DFT results

[WC] IrAl₆Si₂ [P31m], Ag_Ir defect, site fraction 1/6 (remark: doubtful): density of states N(E) averaged over approximately EF ± 0.4 eV = 0.280 states/eV per atom
[PBEsol] Sr₂ZnAl₃ [Cm], (010) surface, 4.7 Å thick film: work function = 3.24 eV
[HSE06] Ba3InSe4Cl [I4/mcm], Cd substituting for In, 1 in 4: calculated max. energy gap near EF = 3.299 eV, calculated gap between the highest occupied and lowest unoccupied levels = 0.000 eV
[r²SCAN+rVV10] HfCoNiGa [F-43m], (110) surface, 8.5 Å thick film: density of states N(E) averaged over approximately EF ± 0.2 eV = 0.448 states/eV per atom, degree of spin polarisation around EF = 7.83 %, largest single-site spin moment (m_max) = 1.454 μ_B